A Zn atom (neighbours O at 1.86, 2.02, 2.11 and 2.18 Å; H at 1.68 Å; nearest metal Zn at 2.71 Å; 1.68 Å from the defect) at interstitial H (charge 0; as H on metal; nearest metals Zn at 1.7 Å, Zn at 1.7 Å, Zn at 2.6 Å, Zn at 2.7 Å and Zn at 3.0 Å) in amorphous InGaZnO4 quenched at 270 K/ps was studied in r2SCAN (remark: a learned potential made the glass; the isotropic part lacks core polarization; this form is never the stable one in HSE06), where its ⁶⁷Zn Fermi contact coupling constant equals -2.3 MHz, its principal ⁶⁷Zn hyperfine coupling constant of smallest magnitude equals -1.5 MHz, its intermediate-magnitude principal value of the ⁶⁷Zn hyperfine tensor equals 13.0 MHz and its principal ⁶⁷Zn HFCC (largest in magnitude) equals -18.6 MHz.
Within r2SCAN, a Zn atom (neighbours O at 1.87, 1.95, 1.97 and 2.12 Å; nearest metal Zn at 2.87 Å; 4.55 Å from the defect) at interstitial H (charge 0; as H on metal; nearest metals In at 1.9 Å, Ga at 2.5 Å, In at 3.0 Å, Zn at 3.2 Å and In at 3.3 Å) in amorphous In-Ga-Zn-O (In:Ga:Zn = 2:1:1) (remark: a learned potential made the glass; the structure isn't a minimum in HSE06; the isotropic part lacks core polarization; this form is never the stable one in HSE06) is found to have a ⁶⁷Zn Fermi contact coupling constant of -6.5 MHz, a principal ⁶⁷Zn hyperfine coupling constant of smallest magnitude of -3.8 MHz, an intermediate-magnitude principal value of the ⁶⁷Zn hyperfine tensor of -7.3 MHz and a principal ⁶⁷Zn HFCC (largest in magnitude) of -8.3 MHz.
Within r2SCAN, a Zn atom (neighbours O at 1.88, 1.93 and 1.95 Å; nearest metal In at 2.73 Å; 1.98 Å from the defect) at an O vacancy (charge +1; the missing O was bonded to 1 In and 3 Zn; nearest metals In at 1.6 Å, Zn at 2.0 Å, Zn at 2.2 Å, Zn at 2.6 Å and Zn at 3.0 Å) in amorphous In-Ga-Zn-O (In:Ga:Zn = 5:1:6) (remark: not checked against measurements; a learned potential made the glass; the isotropic part lacks core polarization; this form is never the stable one in HSE06) is found to have a ⁶⁷Zn Fermi contact coupling constant of 51.7 MHz, a principal ⁶⁷Zn hyperfine coupling constant of smallest magnitude of 41.5 MHz, an intermediate-magnitude principal value of the ⁶⁷Zn hyperfine tensor of 48.6 MHz and a principal ⁶⁷Zn HFCC (largest in magnitude) of 65.2 MHz.
A Zn atom (neighbours O at 1.92, 2.01, 2.04 and 2.05 Å; nearest metal Ga at 2.81 Å; 2.71 Å from the defect) at an O vacancy holding one H (charge 0; as H on metal; the missing O was bonded to 1 Ga and 2 Zn; nearest metals Zn at 1.8 Å, Zn at 2.1 Å, Zn at 2.7 Å, Zn at 2.8 Å and Ga at 2.8 Å) in amorphous ternary oxide containing gallium and zinc in a mole ratio of 1 to 5 was studied in r2SCAN (remark: not checked against measurements; a learned potential made the glass; the structure isn't a minimum in HSE06; the isotropic part lacks core polarization; this form is never the stable one in HSE06), where its ⁶⁷Zn Fermi contact coupling constant equals 11.1 MHz, its principal ⁶⁷Zn hyperfine coupling constant of smallest magnitude equals 10.1 MHz, its intermediate-magnitude principal value of the ⁶⁷Zn hyperfine tensor equals 11.2 MHz and its principal ⁶⁷Zn HFCC (largest in magnitude) equals 12.1 MHz.
A Zn atom (neighbours O at 1.90, 1.97 and 1.98 Å; nearest metal Ga at 2.79 Å; 1.99 Å from the defect) at an O vacancy (charge +1; the missing O was bonded to 1 Ga and 3 Zn; nearest metals Ga at 1.6 Å, Zn at 2.0 Å, Zn at 2.0 Å, Zn at 2.6 Å and Zn at 3.5 Å) in amorphous In-Ga-Zn-O (In:Ga:Zn = 1:3:6) was studied in HSE06 on r²SCAN geometries (remark: not checked against measurements; a learned potential made the glass; the isotropic part lacks core polarization; this form is never the stable one in HSE06), where its ⁶⁷Zn Fermi contact coupling constant equals 83.9 MHz, its principal ⁶⁷Zn hyperfine coupling constant of smallest magnitude equals 73.0 MHz, its intermediate-magnitude principal value of the ⁶⁷Zn hyperfine tensor equals 79.9 MHz and its principal ⁶⁷Zn HFCC (largest in magnitude) equals 98.7 MHz.
Within LAK on r²SCAN geometries, a Zn atom (neighbours O at 1.96, 1.96, 2.06 and 2.07 Å; nearest metal Zn at 2.88 Å; 4.1 Å from the defect) at an O vacancy (charge +1; the missing O was bonded to 1 Ga and 3 Zn; nearest metals Ga at 1.9 Å, Zn at 2.2 Å, Zn at 2.3 Å, Zn at 2.5 Å and Zn at 3.5 Å) in amorphous ternary oxide containing gallium and zinc in a mole ratio of 1 to 2 (remark: not checked against measurements; a learned potential made the glass; it may ionize in a larger cell; the isotropic part lacks core polarization; this form is never the stable one in HSE06) is found to have a ⁶⁷Zn Fermi contact coupling constant of 12.9 MHz, a principal ⁶⁷Zn hyperfine coupling constant of smallest magnitude of 12.4 MHz, an intermediate-magnitude principal value of the ⁶⁷Zn hyperfine tensor of 12.6 MHz and a principal ⁶⁷Zn HFCC (largest in magnitude) of 13.7 MHz.
Within r2SCAN, a Zn atom (neighbours O at 1.92, 1.96, 1.98 and 2.01 Å; nearest metal Zn at 2.92 Å; 4.99 Å from the defect) at an O vacancy (charge +1; the missing O was bonded to 2 Ga and 1 Zn; nearest metals Ga at 1.9 Å, Ga at 1.9 Å, Ga at 3.5 Å, Ga at 3.6 Å and Zn at 3.6 Å) in amorphous Ga-Zn oxide (Ga:Zn = 1:1) (remark: not checked against measurements; a learned potential made the glass; the structure isn't a minimum in HSE06; the isotropic part lacks core polarization; this form is never the stable one in HSE06) is found to have a ⁶⁷Zn Fermi contact coupling constant of 6.7 MHz, a principal ⁶⁷Zn hyperfine coupling constant of smallest magnitude of 5.1 MHz, an intermediate-magnitude principal value of the ⁶⁷Zn hyperfine tensor of 5.8 MHz and a principal ⁶⁷Zn HFCC (largest in magnitude) of 9.0 MHz.
A Zn atom (neighbours O at 1.94, 1.96 and 1.97 Å; nearest metal Zn at 2.69 Å; 2.0 Å from the defect) at an O vacancy (charge +1; the missing O was bonded to 4 Zn; nearest metals Zn at 1.7 Å, Zn at 2.0 Å, Zn at 2.4 Å, Zn at 2.5 Å and Zn at 3.4 Å) in amorphous ternary oxide containing indium and zinc in a mole ratio of 1 to 3 was studied in HSE06 on r²SCAN geometries (remark: not checked against measurements; a learned potential made the glass; the isotropic part lacks core polarization; this form is never the stable one in HSE06), where its ⁶⁷Zn Fermi contact coupling constant equals 177 MHz, its principal ⁶⁷Zn hyperfine coupling constant of smallest magnitude equals 166 MHz, its intermediate-magnitude principal value of the ⁶⁷Zn hyperfine tensor equals 169 MHz and its principal ⁶⁷Zn HFCC (largest in magnitude) equals 194 MHz.
Within HSE06 on r²SCAN geometries, a Zn atom (neighbours O at 1.91, 1.98, 2.29 and 2.30 Å; H at 1.78 Å; nearest metal Ga at 2.87 Å; 1.78 Å from the defect) at an O vacancy holding one H (charge 0; as H on metal; the missing O was bonded to 1 Ga and 2 Zn; nearest metals Ga at 1.8 Å, Zn at 1.9 Å, Zn at 2.1 Å, Zn at 3.2 Å and Zn at 3.2 Å) in amorphous In-Ga-Zn-O (In:Ga:Zn = 1:1:4) (remark: not checked against measurements; a learned potential made the glass; the isotropic part lacks core polarization; this form is never the stable one in HSE06) is found to have a ⁶⁷Zn Fermi contact coupling constant of 15.2 MHz, a principal ⁶⁷Zn hyperfine coupling constant of smallest magnitude of 13.1 MHz, an intermediate-magnitude principal value of the ⁶⁷Zn hyperfine tensor of 14.1 MHz and a principal ⁶⁷Zn HFCC (largest in magnitude) of 18.4 MHz.
A Zn atom (neighbours O at 1.92, 1.93, 1.99 and 2.14 Å; H at 1.88 Å; nearest metal Zn at 2.64 Å; 1.88 Å from the defect) at interstitial H (charge 0; as H on metal; nearest metals Zn at 1.6 Å, Zn at 1.7 Å, Zn at 1.9 Å, Zn at 3.2 Å and Zn at 3.2 Å) in amorphous In-Ga-Zn-O (In:Ga:Zn = 2:1:3) was studied in HSE06 on r²SCAN geometries (remark: a learned potential made the glass; the structure isn't a minimum in HSE06; the isotropic part lacks core polarization; this form is never the stable one in HSE06), where its ⁶⁷Zn Fermi contact coupling constant equals -21.3 MHz, its principal ⁶⁷Zn hyperfine coupling constant of smallest magnitude equals -14.4 MHz, its intermediate-magnitude principal value of the ⁶⁷Zn hyperfine tensor equals -23.8 MHz and its principal ⁶⁷Zn HFCC (largest in magnitude) equals -25.6 MHz.
Within LAK on r²SCAN geometries, a Zn atom (neighbours O at 1.96, 1.98, 2.02, 2.07 and 2.45 Å; nearest metal Ga at 2.93 Å; 2.88 Å from the defect) at interstitial H (charge 0; as H on metal; nearest metals Zn at 1.7 Å, In at 1.9 Å, In at 2.8 Å, Zn at 2.9 Å and Zn at 3.0 Å) in amorphous In-Ga-Zn-O (In:Ga:Zn = 3:1:2) (remark: a learned potential made the glass; the structure isn't a minimum in HSE06; the isotropic part lacks core polarization; this form is never the stable one in HSE06) is found to have a ⁶⁷Zn Fermi contact coupling constant of -13.0 MHz, a principal ⁶⁷Zn hyperfine coupling constant of smallest magnitude of -11.9 MHz, an intermediate-magnitude principal value of the ⁶⁷Zn hyperfine tensor of -12.7 MHz and a principal ⁶⁷Zn HFCC (largest in magnitude) of -14.4 MHz.
Within r2SCAN, a Zn atom (neighbours O at 1.87, 1.88 and 2.06 Å; nearest metal In at 2.81 Å; 2.02 Å from the defect) at an O vacancy (charge +1; the missing O was bonded to 3 In and 1 Zn; nearest metals In at 2.0 Å, Zn at 2.0 Å, In at 2.4 Å, In at 2.8 Å and Zn at 3.7 Å) in amorphous In-Ga-Zn-O (In:Ga:Zn = 1:1:2) (remark: not checked against measurements; a learned potential made the glass; the isotropic part lacks core polarization; this form is never the stable one in HSE06) is found to have a ⁶⁷Zn Fermi contact coupling constant of 87.0 MHz, a principal ⁶⁷Zn hyperfine coupling constant of smallest magnitude of 78.0 MHz, an intermediate-magnitude principal value of the ⁶⁷Zn hyperfine tensor of 82.0 MHz and a principal ⁶⁷Zn HFCC (largest in magnitude) of 103 MHz.
A Zn atom (neighbours O at 1.88, 1.93 and 1.94 Å; nearest metal In at 3.00 Å; 2.14 Å from the defect) at an O vacancy (charge +1; the missing O was bonded to 3 In and 1 Zn; nearest metals In at 2.0 Å, Zn at 2.1 Å, In at 2.2 Å, In at 2.6 Å and Zn at 3.6 Å) in amorphous In-Ga-Zn-O (In:Ga:Zn = 2:1:2) was studied in r2SCAN (remark: not checked against measurements; a learned potential made the glass; the isotropic part lacks core polarization; this form is never the stable one in HSE06), where its ⁶⁷Zn Fermi contact coupling constant equals 14.3 MHz, its principal ⁶⁷Zn hyperfine coupling constant of smallest magnitude equals 10.9 MHz, its intermediate-magnitude principal value of the ⁶⁷Zn hyperfine tensor equals 12.8 MHz and its principal ⁶⁷Zn HFCC (largest in magnitude) equals 19.3 MHz.
A Zn atom (neighbours O at 1.91, 1.92 and 2.09 Å; nearest metal Zn at 2.92 Å; 1.76 Å from the defect) at an O vacancy (charge +1; the missing O was bonded to 1 Ga and 3 Zn; nearest metals Zn at 1.8 Å, Zn at 1.8 Å, Zn at 2.1 Å, Ga at 2.7 Å and In at 3.5 Å) in amorphous In-Ga-Zn-O (In:Ga:Zn = 1:2:1) was studied in r2SCAN (remark: not checked against measurements; a learned potential made the glass; it may ionize in a larger cell; the isotropic part lacks core polarization; this form is never the stable one in HSE06), where its ⁶⁷Zn Fermi contact coupling constant equals 210 MHz, its principal ⁶⁷Zn hyperfine coupling constant of smallest magnitude equals 202 MHz, its intermediate-magnitude principal value of the ⁶⁷Zn hyperfine tensor equals 204 MHz and its principal ⁶⁷Zn HFCC (largest in magnitude) equals 226 MHz.
A Zn atom (neighbours O at 1.93, 1.99, 2.00 and 2.04 Å; H at 1.82 Å; nearest metal Zn at 2.86 Å; 1.82 Å from the defect) at interstitial H (charge 0; as H on metal; nearest metals Zn at 1.7 Å, Zn at 1.8 Å, Zn at 2.1 Å, Zn at 3.0 Å and Zn at 3.1 Å) in amorphous ternary oxide containing indium and zinc in a mole ratio of 1 to 5 was studied in HSE06 on r²SCAN geometries (remark: a learned potential made the glass; the structure isn't a minimum in HSE06; the isotropic part lacks core polarization; this form is never the stable one in HSE06), where its ⁶⁷Zn Fermi contact coupling constant equals -55.0 MHz, its principal ⁶⁷Zn hyperfine coupling constant of smallest magnitude equals -41.4 MHz, its intermediate-magnitude principal value of the ⁶⁷Zn hyperfine tensor equals -55.3 MHz and its principal ⁶⁷Zn HFCC (largest in magnitude) equals -68.2 MHz.
A Zn atom (neighbours O at 1.97, 1.99, 2.13 and 2.17 Å; H at 1.76 Å; nearest metal Zn at 2.92 Å; 1.76 Å from the defect) at interstitial H (charge 0; as H on metal; nearest metals Zn at 1.7 Å, Zn at 1.8 Å, In at 3.0 Å, In at 3.1 Å and Zn at 3.2 Å) in amorphous In-Zn oxide (In:Zn = 1:1) was studied in HSE06 on r²SCAN geometries (remark: a learned potential made the glass; the structure isn't a minimum in HSE06; the isotropic part lacks core polarization; this form is never the stable one in HSE06), where its ⁶⁷Zn Fermi contact coupling constant equals -27.6 MHz, its principal ⁶⁷Zn hyperfine coupling constant of smallest magnitude equals -8.8 MHz, its intermediate-magnitude principal value of the ⁶⁷Zn hyperfine tensor equals -31.4 MHz and its principal ⁶⁷Zn HFCC (largest in magnitude) equals -42.4 MHz.